DFT results

At the r2SCAN meta-GGA level, Hf4Zr4C4N (C2/m) shows an alloy formation enthalpy from the R-3m parent compounds Hf8C4N and Zr8C4N of -0.946 meV atom⁻¹.